First-principles data

orthorhombic niobium oxide dichloride (NbOCl2) [Fddd] by r2SCAN+rVV10 -> calculated Kane energy parameter of the lowest vertical band-to-band transition 0.01 eV
orthorhombic HfCuNaSe3 [Cmcm], gap: HSE06, wavelength: 589, thickness: 500 by r²SCAN -> calculated Kane energy parameter of the lowest vertical band-to-band transition 0.39 eV
rhombohedral Ba2AsI [R-3m] by r2SCAN+rVV10 -> calculated Kane energy parameter of the lowest vertical band-to-band transition 0.40 eV
orthorhombic MoCsAsO6 [Pnma] by r²SCAN -> calculated Kane energy parameter of the lowest vertical band-to-band transition 0.28 eV